Computed values

GdCuO3 in R-3c by r2SCAN+U → volume per atom 11 A^3/atom
BeCa₁₅O₁₆ in F4̄3m by r2SCAN0 → volume per atom 12 A^3/atom
Ir₆Li₆Na₂As₇ in P6̄ by r2SCAN+rVV10 → volume per atom 16 A^3/atom
V₂CuO₆ in P2₁/c by HSE → volume per atom 13 A^3/atom